Q: What does DD-r²SCANH give for Ge substituting for S in CuCNS [P63mc] (1 in 8) (remark: doubtful)?
A: The total magnetization of the cell is 0.500 μ_B and the maximum spin magnetic moment on a single atom is 0.141 μ_B.

Q: What does r²SCAN+rVV10 give for a substitutional phosphorus impurity at the sulfur site (P_S) (4-fold site) in monoclinic LaScNiS3 [P21/m, monoclinic] (site fraction 1/12) (remark: doubtful: the moment doesn't fit the electron count, so bands are partly filled on this k-mesh)?
A: The total magnetization of the cell is 0.702 μ_B and the maximum spin magnetic moment on a single atom is 0.204 μ_B.

Task: estimate the TASK result for a neutral vacant titanium site (Va_Ti) in monoclinic MgHfTi2O7 [C2, monoclinic] (simulation box of 33 atoms).
Answer: total magnetization of the cell 4 μ_B and maximum spin magnetic moment on a single atom 0.913 μ_B

Q: What does DFT-LDA give for a neutral copper antisite on the antimony site (Cu_Sb) in rhombohedral Cs4RbCuSb2 [R-3m, rhombohedral] (simulation box of 32 atoms)?
A: The total magnetization of the cell is 0.000 μ_B and the maximum spin magnetic moment on a single atom is 0.000 μ_B.

Q: What does DFT (r2SCAN) give for Pb substituting for Y in YAlO3 [Pnma] (1 in 8)?
A: The total magnetization of the cell is 1 μ_B and the maximum spin magnetic moment on a single atom is 0.201 μ_B.

Task: estimate the DFT (r2SCAN) result for Hg substituting for In in NaInSe2 [R-3m] (1 in 7).
Answer: total magnetization of the cell 1 μ_B and maximum spin magnetic moment on a single atom 0.081 μ_B

Task: estimate the optPBE-vdW result for a neutral vacant sodium site (Va_Na) (site 4 of 4) in monoclinic Na4FeO3 [Cc, monoclinic] (simulation box of 32 atoms).
Answer: total magnetization of the cell 15 μ_B and maximum spin magnetic moment on a single atom 3.313 μ_B

Q: What does vdW-DF-cx give for a neutral vacant hydrogen site (Va_H) (site 1 of 2) in trigonal Y2H2BrI3 [P3m1, trigonal] (simulation box of 32 atoms)?
A: The total magnetization of the cell is 1 μ_B and the maximum spin magnetic moment on a single atom is 0.256 μ_B.

Q: What does SCAN+rVV10 give for a substitutional titanium impurity at the magnesium site (Ti_Mg) in magnesium metasilicate post-perovskite [Cmcm, orthorhombic] (site fraction 1/10)?
A: The total magnetization of the cell is 2 μ_B and the maximum spin magnetic moment on a single atom is 1.625 μ_B.

Q: What does DFT (r2SCAN) give for a substitutional arsenic impurity at the titanium site (As_Ti) in baddeleyite-type titania [P21/c, monoclinic] (12.5% As doping) (remark: doubtful)?
A: The total magnetization of the cell is 0.929 μ_B.

Task: estimate the hybrid DFT (HSE06) result for K substituting for Ba in Ba2NdCu2NbO8 [P4/mmm] (1 in 4).
Answer: total magnetization of the cell 9 μ_B and maximum spin magnetic moment on a single atom 2.912 μ_B

Q: What does DFT (PBEsol) give for Ir substituting for Cu in chalcopyrite CuInS2 [I-42d] (1 in 8) (remark: doubtful: the moment doesn't fit the electron count, so bands are partly filled on this k-mesh)?
A: The total magnetization of the cell is 0.741 μ_B and the maximum spin magnetic moment on a single atom is 0.290 μ_B.

Q: What does MVS give for Gd substituting for Sc in wolframite-type ScNbO4 [P2/c] (1 in 4)?
A: The total magnetization of the cell is 7 μ_B and the maximum spin magnetic moment on a single atom is 6.745 μ_B.

Task: estimate the r²SCAN+rVV10 result for a substitutional iron impurity at the hafnium site (Fe_Hf) in 1T-hafnium disulphide [P-3m1, trigonal] (site fraction 1/9) (remark: doubtful).
Answer: total magnetization of the cell 4.005 μ_B and maximum spin magnetic moment on a single atom 3.513 μ_B

Q: What does DFT (PBEsol) give for a substitutional calcium impurity at the potassium site (Ca_K) in rhombohedral KAg2AlF6 [R-3, rhombohedral] (site fraction 1/4) (remark: doubtful)?
A: The total magnetization of the cell is 0.373 μ_B and the maximum spin magnetic moment on a single atom is 0.008 μ_B.

Task: estimate the WC result for a substitutional germanium impurity at the aluminum site (Ge_Al) (6-fold site) in sillimanite (Al2SiO5) [Pnma, orthorhombic] (site fraction 1/8) (remark: doubtful).
Answer: total magnetization of the cell 0.499 μ_B and maximum spin magnetic moment on a single atom 0.143 μ_B